Si(001)-(2×1):Cl with rebonded SB steps, reaction Si2H6(g) + Cl* → SiH3* + SiH3Cl(g) (exchange with a surface group; the two bonds swap partners) at a surface Si atom that is rebonded to a step, periodic surface cell, 4.73 nm² by r2SCAN+rVV10 (remark: not checked against measurements; includes a rearrangement after desorption; other bonds change too; the product isn't quite the equation's) -> E_des (product) -1.77 eV
β-Si3N4(0001) with 6.0 NH2 and 6.0 NH per nm², etch step (*N)2SiF2 + HF(g) + MeOH(g) → (*N)SiF3 + *NH + CH3OH(g) (HF breaking the Si-N back bond, with MeOH as the proton's relay; once the site has reacted with 1 HF; the site also has a dative bond to *NH2), 1.50 nm² cell by rev-vdW-DF2//r2SCAN+rVV10 (remark: not checked against measurements; a better way to the gas may need less) -> energy required to desorb the volatile reaction product 0.48 eV
α-cristobalite SiO₂(101) surface with 4.9 single silanols/nm², etch step (*O)2Si(OH)2 + H2O(g) + NH3(g) → (*O)Si(OH)3 + *OH + NH3(g) (H2O breaking the Si-O back bond, with NH3 as the proton's relay; once the site has reacted with 1 H2O), supercell cross-section 1.63 nm² by r2SCAN+rVV10 (remark: not checked against measurements; a better way to the gas may need less) -> energy required to desorb the volatile reaction product 0.77 eV
Si(001)-(2×1)-Cl surface, reaction PH3(g) + Cl* → PH2* + HCl(g) (exchange with a surface group; the two bonds swap partners) at a surface Ge atom next to Si, periodic surface cell, 2.36 nm² by rev-vdW-DF2//r2SCAN+rVV10 (remark: not checked against measurements; includes a rearrangement after desorption) -> E_des (product) -0.29 eV
fluorinated β-Ga2O3(010), with 11.6 F per nm², ligand transfer F* + AlCl(CH3)2 → CH3* + AlFCl(CH3), which hands CH3 to a top Ga atom (originally bonded to 3 F and 2 O; already with 1 CH3 in place of as many F), 1.37 nm² cell by HSE06-D3(BJ)//r2SCAN+rVV10 (remark: not checked against measurements; includes a rearrangement after desorption; the ligand ends on another atom; the surface is metastable, as it has a lower form) -> reaction energy of the product desorption step -0.66 eV
Mo(110) with 5.4 Cl per nm² on its terrace, etch step *MoCl2 + *Cl → MoCl3(g) (the Mo is an adatom, and takes Cl from the terrace), 1.12 nm² cell by rev-vdW-DF2//r2SCAN+rVV10 (remark: not checked against measurements; a structure isn't fully relaxed; the open-shell product is less sure) -> reaction energy of the product desorption step 4.49 eV
clean α-Al₂O₃(0001) surface, etch step *OH + *OH → *O + H2O(g) (H2O forming from OH and a neighbouring OH; once the site has reacted with 2 HF), 1.37 nm^2 surface supercell by RPBE//r2SCAN+rVV10 (remark: not checked against measurements; a better way to the gas may need less) -> reaction energy of the product desorption step 0.54 eV
Cl-covered Ge(110), reaction GeH4(g) + Cl* → GeH3* + HCl(g) (exchange with a surface group; the two bonds swap partners) at a surface Ge atom, 1.36 nm² cell by rev-vdW-DF2//r2SCAN+rVV10 (remark: not checked against measurements; a state may be no true minimum; includes a rearrangement after desorption; includes the strain of a crowded layer) -> E_des (product) -2.01 eV
AlOF (amorphous), ligand transfer F* + Hacac → acac* + HF, which hands acac to a top Al atom (originally bonded to 4 F and 2 O), 1.39 nm^2 surface supercell by RPBE//r2SCAN+rVV10 (remark: not checked against measurements; includes a rearrangement after desorption; one site of one small amorphous model; other bonds change too; the product has a lower form; the starting site has a lower form) -> reaction energy of the product desorption step -0.56 eV
diamond(111), with one H on each top C atom, reaction C-H* + MoO2Cl2 → C-MoO2Cl* + HCl (ligand exchange on a hydrogen-ended surface), periodic surface cell, 0.88 nm² by HSE06-D3(BJ)//r2SCAN+rVV10 with a CCSD(T) cluster correction (remark: not checked against measurements) -> E_des (product) 0.28 eV
MgCl₂ surface with (101̄4) orientation, ligand transfer Cl* + Hacac → acac* + HCl, which hands acac to a top Mg atom (originally bonded to 5 Cl), 1.56 nm^2 surface supercell by RPBE//r2SCAN+rVV10 (remark: not checked against measurements; includes a rearrangement after desorption) -> reaction energy of the product desorption step -0.32 eV
amorphous HfO₂ with 6.7×10¹⁴ F atoms/cm², etch step *HfF5 + *O + HF(g) + H2O(g) → *HfF5-F + *O-H + H2O(g) (HF splitting its H-F bond over HfF5 and O, with H2O as the proton's relay), at a site where one Hf atom starts bonded to F at 1.89, F at 2.06, F at 2.09, F at 2.15, F at 2.16, O at 1.96 Å, 1.19 nm² cell by ωB97M-V//r2SCAN+rVV10 (remark: not checked against measurements; a better way to the gas may need less; one patch of a glass that a learned potential made; one site of one small amorphous model; the surface is metastable, as it has a lower form) -> reaction energy of the product desorption step 0.90 eV
Re(0001) with 8.6×10¹⁴ O/cm² on its terrace, etch step *ReO + *O → ReO2(g) (the Re is an adatom, and takes O from the terrace), 1.05 nm^2 surface supercell by RPBE//r2SCAN+rVV10 (remark: not checked against measurements; a structure isn't fully relaxed; the open-shell product is less sure) -> reaction energy of the product desorption step 3.29 eV
Ta(110) with 0.8×10¹⁴ Cl/cm² on its terrace, etch step *TaCl4 + *Cl → TaCl5(g) (the Ta is an adatom, and takes Cl from the terrace), 1.23 nm^2 surface supercell by RPBE//r2SCAN+rVV10 (remark: not checked against measurements; its electronic state is in doubt) -> energy to desorb the gaseous product from its lowest-energy adsorbed form found 2.51 eV
Si(001)-2×1 surface with a single subsurface Ga atom beneath the reactive site, otherwise clean, reaction H* + H* → H2(g) (recombinative desorption) at neighbouring atoms of two dimers in one row (Si-H and Si-H), periodic surface cell, 2.36 nm² by r2SCAN+rVV10 (remark: not checked against measurements; a bare dimer is flat rather than buckled in some state; includes a rearrangement after desorption; other bonds change too) -> E_des (product) -0.11 eV
hydrogen-passivated silicon (001) 2×1 surface with one buried P atom just under the reaction site, reaction BH3(g) + H* → BH2* + H2(g) (exchange with a surface group; the two bonds swap partners) at a surface Si atom, periodic surface cell, 2.36 nm² by HSE06-D3(BJ)//r2SCAN+rVV10 (remark: not checked against measurements; a state may be no true minimum) -> E_des (product) 0.05 eV
clean GeO₂(110) (rutile), etch step *Ge + *OH + HF(g) → *Ge-F + H2O(g) (HF turning OH into H2O; once the site has reacted with 1 HF), 1.07 nm^2 surface supercell by RPBE//r2SCAN+rVV10 (remark: not checked against measurements; a better way to the gas may need less; sensitive to the slab's thickness) -> reaction energy of the product desorption step 1.16 eV
AlN(0001) with 0.75 ML NH₂ and 0.25 ML NH₃ on the top-layer Al sites, etch step *Al + *NH2 + HF(g) → *Al-F + NH3(g) (HF turning NH2 into NH3), supercell cross-section 1.00 nm² by rev-vdW-DF2//r2SCAN+rVV10 (remark: not checked against measurements; includes a rearrangement after desorption; the polar slab has an unscreened field) -> energy required to desorb the volatile reaction product -1.27 eV
Nb(110) with 3.3×10¹⁴ F/cm² on its terrace, etch step *NbOF + *F → NbOF2(g) (the Nb is an adatom, and takes F from the terrace), 1.23 nm^2 surface supercell by RPBE//r2SCAN+rVV10 (remark: not checked against measurements; its electronic state is in doubt; the open-shell product is less sure; the product is barely a minimum) -> reaction energy of the product desorption step 2.61 eV
Ru(0001) with 1.0 F per nm² on its terrace, etch step *RuO + *F → RuOF(g) (the Ru is an adatom, and takes F from the terrace), 1.01 nm² cell by RPBE//r2SCAN+rVV10 (remark: not checked against measurements; a structure isn't fully relaxed; its electronic state is in doubt; the open-shell product is less sure) -> reaction energy of the product desorption step 3.60 eV, energy to desorb the gaseous product from its lowest-energy adsorbed form found 4.07 eV
amorphous Ta2O5 with 4.7 OH per nm², reaction O-H* + O-Hf(NMe2)3* → (O)2Hf(NMe2)2* + HNMe2 (later ligand exchange; following O-H* + Hf(NMe2)4 → O-Hf(NMe2)3* + HNMe2; the grafted Hf is bonded to one O and one OH of the surface), 1.27 nm² cell by HSE06-D3(BJ)//r2SCAN+rVV10 (remark: not checked against measurements; one patch of a glass that a learned potential made) -> E_des (product) 1.83 eV